crystal; symmetry; theory; density of states within about 0.2 eV of the Fermi level [states/eV per atom]; shear modulus (Hill average) [GPa]; Young's modulus (Hill average) [GPa]; elastic constant C11 [GPa]; elastic constant C12 [GPa]; elastic constant C13 [GPa]
CoCuAl3; P3m1; LDA; 0.276; 92.81; 228.1; 258.6; 88.06; 66.43